First-principles data

Compound & Case & Functional & Remark & Work function [eV] \\
\hline
intermetallic MgAgBi & (110) slab, ≈12 Å thick, Ag → Cu substitution at the outermost Ag sites & DFT-PBEsol & doubtful & 4.08 \\